With r²SCAN+rVV10 with HSE06 band edges, we obtain for 1L-In2Se3-oct/1L-GaSe an electron barrier from the lower sheet into the upper of -1.919 eV.
Calculations on amorphous Al₂O₃ with a crystalline Be overlayer with r²SCAN (remark: a learned potential made the glass) yield a work function of the parted electrode of 4.945 eV and a unrelaxed work of separation of 1.348 J/m².
With r²SCAN+rVV10, we obtain for hexagonal ZrNi₃(0001)/rhombohedral Pt₃Te₄(0001) a work of separation of 1.98 J/m², a shortest distance across of 2.43 Å and a contact potential of -0.07 eV.
With r²SCAN+rVV10, we obtain for Pnma PdGe(011) on I4/mmm K2MgH4(001) a shortest distance across of 1.62 Å and an interface dipole of 2.42 eV.
Calculations on amorphous Al₂O₃ with a crystalline Ir₃Nb overlayer, interfacial oxygen 2 nm⁻² with r²SCAN (remark: a learned potential made the glass; this method failed its lab check) yield an effective work function of 5.105 eV.
Calculations on cubic NbIr₃(110)/tetragonal Bi₂O₂Se(103) with r²SCAN+rVV10 (remark: this method failed a lab check: work of separation) yield a work of separation of 2.41 J/m².
Calculations on Sc2Pt on CdSe(0001) with r²SCAN with HSE06 band edges (remark: this method failed its lab check) yield an electron barrier of -0.41 eV and a hole barrier of 1.82 eV.
With r²SCAN with HSE06 band edges, we obtain for a Ru₂P/β-Ga₂O₃(001) Schottky junction (remark: this method failed its lab check) an electron barrier of 1.14 eV and a hole barrier of 3.04 eV.
Calculations on tetragonal Ni₂B(101)/hexagonal InGaO₃(10-10) with r²SCAN+rVV10 yield a shortest distance across of 1.45 Å and an interface dipole of 0.42 eV.
Calculations on cubic TiN(100)/trigonal Sb₂Te(0001) with r²SCAN+rVV10 yield a work of separation of 0.63 J/m², a shortest distance across of 3.02 Å and a contact potential of -1.51 eV.
With r²SCAN+rVV10 with HSE06 band edges, we obtain for cubic SrTe(100) covered by cubic Na₂O(111) a valence offset (film less substrate) of -1.47 eV and a conduction offset (film less substrate) of -0.07 eV.
With HSE06+SOC, we obtain for InP₀.₆₂₅Sb₀.₃₇₅/CdSe, (110) orientation, at the in-plane lattice constant of InP₀.₄₃₇₅Sb₀.₅₆₂₅ a hole barrier from the first layer into the second of 0.974 eV, a computed first layer's gap of 0.214 eV and a computed second layer's gap of 1.238 eV.
Calculations on cubic PtSn₂(111)/tetragonal K₂HgO₂(001) with r²SCAN+rVV10 yield a shortest distance across of 2.29 Å and an interface dipole of 2.89 eV.
With HSE06+SOC, we obtain for Ge/In0.0625Al0.9375As0.6875P0.3125 on GaAs(110) a hole barrier from the first layer into the second of 1.303 eV, a computed first layer's gap of 0.711 eV and a computed second layer's gap of 2.000 eV.
With HSE06+SOC, we obtain for In₀.₅Ga₀.₅As/In₀.₃₇₅Al₀.₁₂₅Ga₀.₅As, (001) orientation, at the in-plane lattice constant of InP an electron barrier from the first layer into the second of 0.174 eV, a hole barrier from the first layer into the second of 0.017 eV, a computed first layer's gap of 0.652 eV and a computed second layer's gap of 0.843 eV.
Calculations on tellurium replacing silicon at the interface between MoSi₂(110) and Si(111) (1.95×10¹⁴ per cm²) with r²SCAN (remark: the contact is strongly strained; a lone dopant may differ; an idealized interface; this method failed its lab check) yield an energy relative to the main interface site (in place of Si, in the interior of MoSi2) of 3.52 eV.
Calculations on trigonal HfSe₂(0001) covered by hexagonal C(0001) with r²SCAN+rVV10 with HSE06 band edges (remark: this method failed a lab check: a barrier's change between two metals on one substrate) yield an electron barrier of 0.24 eV and a hole barrier of 0.76 eV.
Calculations on a MgAu/ZnO(10-10) Schottky junction with r²SCAN yield an interface energy of -2.21 J/m².
With r²SCAN+rVV10, we obtain for cubic CoSi(100)/tetragonal TaMoN(001) a work of separation of 2.61 J/m², a shortest distance across of 1.96 Å and a contact potential of 1.87 eV.
Calculations on ML BiOCl on a Sb(0001) electrode with r²SCAN+rVV10 with HSE06 band edges (remark: this method failed a lab check: a barrier's change between two contacts, against spectra) yield a hole barrier of 3.538 eV.
With r²SCAN+rVV10 with HSE06 band edges, we obtain for tetragonal BaTiO₃(100) covered by orthorhombic K₂PtS₂(011) a valence offset (film less substrate) of 2.44 eV and a conduction offset (film less substrate) of 1.56 eV.
Calculations on 1L-PtTe₂/1L-WSe₂ with r²SCAN+rVV10 yield a binding energy of 15.68 meV/Å², a spacing of 3.65 Å and an interface dipole of -0.009 eV.
With r²SCAN+rVV10 with HSE06 band edges, we obtain for orthorhombic InGaN₂(010) [wurtzite (10-10)] covered by orthorhombic Si₂N₂O(110) a valence offset (film less substrate) of -1.55 eV and a conduction offset (film less substrate) of 3.51 eV.
Calculations on cubic AlAs(100) covered by tetragonal Cu₂HgSiTe₄(001) with r²SCAN+rVV10 with HSE06 band edges yield a valence offset (film less substrate) of 0.37 eV and a conduction offset (film less substrate) of -0.92 eV.